Simulation summary

Rb₇Ba₂Ni [C2/m]; DFT (r2SCAN); density: 1.99 g/cm³; decomposition energy (negative if stable): 40 meV per atom; cohesive energy of the solid: 1.36 eV atom⁻¹; DOS at the Fermi level: 0.75 per eV per atom
Lu4N2Se3 [C2/m]; rev-vdW-DF2; density: 8.35 g/cm³; decomposition energy (negative if stable): 47 meV per atom
CsGaTeS [Immm]; DFT (r2SCAN); density: 4.04 g/cm³; decomposition energy (negative if stable): 27 meV per atom; cohesive energy of the solid: 3.24 eV atom⁻¹
LiSc2Si2 [P4/mbm]; DFT (r2SCAN); density: 2.81 g/cm³; decomposition energy (negative if stable): 61 meV per atom; cohesive energy of the solid: 4.44 eV atom⁻¹; DOS at the Fermi level: 0.63 per eV per atom
CsRbO [R-3m]; r²SCAN+rVV10; density: 4.47 g/cm³; decomposition energy (negative if stable): 16 meV per atom; cohesive energy of the solid: 2.62 eV atom⁻¹
CrCoB [Fmmm]; DFT (PBE); density: 7.48 g/cm³; decomposition energy (negative if stable): 80 meV per atom; cohesive energy of the solid: 5.41 eV atom⁻¹; DOS at the Fermi level: 0.75 per eV per atom
vacancy-ordered double perovskite Cs2ZrBr6 [Fm-3m]; DFT (r2SCAN); density: 4.18 g/cm³; decomposition energy (negative if stable): -98 meV per atom; cohesive energy of the solid: 3.60 eV atom⁻¹
Fe₃Al [P6₃/mmc]; DFT (PBE); density: 6.65 g/cm³; decomposition energy (negative if stable): 18 meV per atom; cohesive energy of the solid: 4.72 eV atom⁻¹; DOS at the Fermi level: 0.58 per eV per atom [observed: Fe3Al (Fm-3m): density 6.72 g/cm³]